{"formula": "Au2MnGa", "sg": "No. 123", "xc": "r²SCAN", "cell volume per atom [Å3/atom]": 16.8}
{"formula": "TlLaSe2", "sg": "No. 59", "xc": "HSEsol", "cell volume per atom [Å3/atom]": 30.8}